Crystal  System  Functional  Remark  Result
amorphous HfO₂ surface bearing 6.7 OH groups per nm²  reaction C3H9OSi* + H* → C3H10OSi at a full inhibitor layer of hexamethyldisilazane (bound by SiMe3(NHSiMe3) + H* → SiC3H9* + SiC3H11N; 2.5 per nm²), surface cell area 1.19 nm²  transition-state theory on rev-vdW-DF2//r²SCAN+rVV10  r2SCAN+rVV10 missed its lab check on layers' densities and losses; one patch of a glass that a learned potential made  log₁₀ of the net reaction rate per surface site (s⁻¹) at 150 °C, side reactions ignored -4.7; log₁₀ of the net reaction rate per surface site (s⁻¹) at 250 °C, side reactions ignored -0.4; log₁₀ of the net reaction rate per surface site (s⁻¹) at 350 °C, side reactions ignored 2.6; log₁₀ of the net reaction rate per surface site (s⁻¹) at 450 °C, side reactions ignored 4.7
amorphous SiO2 with 4.1 OH per nm²  reaction O-H* + SnCl4 → O-SnCl3* + HCl, 1.45 nm² cell, gas at 10 Pa  transition-state theory on optB88-vdW//r²SCAN+rVV10  r2SCAN+rVV10 missed its lab check on sticking probabilities; a lower path may exist; one patch of a glass that a learned potential made; the slab has a lower form  log₁₀ of the net reaction rate per surface site (s⁻¹) at 150 °C, side reactions ignored 0.0; log₁₀ of the net reaction rate per surface site (s⁻¹) at 250 °C, side reactions ignored -0.1; log₁₀ of the net reaction rate per surface site (s⁻¹) at 350 °C, side reactions ignored -0.1; log₁₀ of the net reaction rate per surface site (s⁻¹) at 450 °C, side reactions ignored -0.2
amorphous Al₂O₃ surface bearing 7.2 OH groups per nm²  reaction O-H* + MoF6 → O-MoF5* + HF at a full inhibitor layer of butylphosphonic acid (bound by BuPO3H2 + OH* → PC4H10O3* + H2O; 5.4 per nm²), 10 Pa gas pressure, 1.11 nm² cell  transition-state theory on r²SCAN+rVV10  not checked against measurements; from a constrained structure, not a true saddle; one patch of a glass that a learned potential made; the final products' energy is unknown; the reference layer relaxed to a lower form; the slab has a lower form; with estimated vibrations  log₁₀ of the net reaction rate per surface site (s⁻¹) at 250 °C, side reactions ignored -44.7; log₁₀ of the net reaction rate per surface site (s⁻¹) at 400 °C, side reactions ignored -35.0; log₁₀ of the net reaction rate per surface site (s⁻¹) at 550 °C, side reactions ignored -28.8
Ru (0001), bare  reaction [CH3S]* + Hf(NMe2)4 → NMe2* + [CH3S]Hf(NMe2)3 (Hf(NMe2)4 = tetrakis(dimethylamido)hafnium) at a full inhibitor layer of methanethiol (bound by MeSH → CH3S* + ½ H2; 6.3 per nm²), 10 Pa gas pressure, 1.57 nm² cell  transition-state theory on rev-vdW-DF2//r²SCAN+rVV10  not checked against measurements; with estimated vibrations  log₁₀ of the net reaction rate per surface site (s⁻¹) at 150 °C, side reactions ignored -29.8; log₁₀ of the net reaction rate per surface site (s⁻¹) at 250 °C, side reactions ignored -25.4; log₁₀ of the net reaction rate per surface site (s⁻¹) at 350 °C, side reactions ignored -22.4